Calculated properties

Task: estimate the RPBE result for B bound to a monovacancy in cubic Fe [Im-3m] (ferromagnetic) (remark: not checked against measurements).
Answer: log₁₀ c_v for 50% B trapping at 100 °C (c_v in vacancies per host atom) -29.5, log₁₀ c_v for 50% B trapping at 400 °C (c_v in vacancies per host atom) -16.8 and log₁₀ c_v for 50% B trapping at 800 °C (c_v in vacancies per host atom) -11.0